First-principles data

GaNi$_{2}$Sb (Pmn2$_{1}$, #31); PET-OMat-S (machine-learned potential); bulk modulus B$_{0}$: 98 GPa
Ga$_{3}$Te$_{2}$Se (Cm, #8); PET-OMat-S+D3(BJ) (machine-learned potential); bulk modulus B$_{0}$: 23 GPa